Compound & Symmetry & Theory & Result \\
\hline
V2P3O10 & P21/m & r2SCAN+U & calculated energy gap 0.90 eV \\
Mg5Pt2 & Ibam & DFT-r2SCAN & bulk modulus 81 GPa \\